Simulation summary

[optB88-vdW//r2SCAN+rVV10] bare TiN(100), reaction RuO4 → RuO3* + O* at a full inhibitor layer of N,N-dimethylaniline (bound by PhNMe2 → C8H10N* + ½ H2; 2.2 per nm²), 1.78 nm² cell (remark: not checked against measurements; an unconfirmed saddle; its electronic state is in doubt): saddle-point energy relative to the isolated reactants = -4.79 eV, change in transition-state energy due to the inhibitor (inhibited − uninhibited, most favorable site on each) = 1.28 eV
[r2SCAN+rVV10] H-terminated Si(111) with one H per top-layer Si atom, etch step (*Si)SiI3 + I(g) → *Si• + SiI4(g) (I• breaking the last Si-Si back bond), simulation cell with a 1.15 nm² cross-section parallel to the surface (remark: this method missed its lab check on barriers; a lower path may exist; its electronic state is in doubt; semilocal DFT tends to lower or remove radicals' barriers; without the halogen atom's spin-orbit coupling): ΔETS (relative to the separated reactants) = 0.54 eV
[rev-vdW-DF2//r2SCAN+rVV10] amorphous Si3N4 with 4.3 NH2 and 4.3 NH per nm², reaction Mo(CO)6 → MoC6O6(NH2)* (in which the surface's Si-N bond parts, with what it took from the surface in brackets) at a full inhibitor layer of benzenethiol (bound by PhSH + NH2* → C6H5S* + NH3; 3.4 per nm²), less one molecule per cell,, 1.16 nm² cell (remark: not checked against measurements; its edge-sharing tetrahedra may be unusually reactive; one patch of a glass that a learned potential made; the slab has a lower form): saddle-point energy relative to the isolated reactants = 1.18 eV, barrier height measured from the adsorbed state = 1.58 eV, change in transition-state energy due to the inhibitor (inhibited − uninhibited, most favorable site on each) = 0.14 eV, reaction energy from the separated reactants to the adsorbed products = -0.17 eV
[PBE0-D3(BJ) on r2SCAN+rVV10 geometries] organosilica glass (SiCOH) with equimolar CH3 and Si (model composition Si22C22O33H66), reaction Si-CH3 + H2 → Si-H + CH4 of one molecule with one Si-CH3 bond, one bond selected for low E_product, r = 1.85 Å, θ(Si–C–X) = 110°/110°/113°, nearest neighbors of attacked Si: 3 O and 1 C, of leaving C: 3 H and 1 Si (remark: barely checked against measurements; the glass is a bond-switching model; other bonds change too; probably about 0.2 eV too low, to judge by coupled cluster on molecules): barrier height ΔE‡ relative to the infinitely separated molecule and glass = 3.10 eV, ΔE‡ relative to the molecule's lowest minimum beside the bond = 3.07 eV